Simulation summary

Formula & System & Functional & Lowest Hirshfeld spin population on one ethyl ligand & Highest Hirshfeld spin population on one ethyl ligand \\
\hline
gaseous W(O)Et4⁻ & doublet, anion of: tetraethyloxotungsten & ωB97X-D3(BJ) & 0.03 & 0.04 \\